Simulation summary

| compound | space group | case | functional | remark | hole mass (harmonic mean over directions) [m_e] |
|---|---|---|---|---|---|
| Sc<sub>2</sub>GaAl<sub>3</sub>N<sub>6</sub> | Cm, monoclinic | +2% uniaxial strain along [001], other dimensions held | DFT (LDA) | doubtful | 4.883 |
| KNaGeAs<sub>2</sub> | Ima2, orthorhombic | - | DFT (PBE) | - | 1.403 |
| Cs<sub>2</sub>AgYCl<sub>6</sub> | Fm-3m, cubic | - | DFT (PBE) | - | 0.949 |
| Hf<sub>3</sub>Si<sub>3</sub>N<sub>8</sub> | R3, rhombohedral | - | DFT (PBE) | doubtful | 1.997 |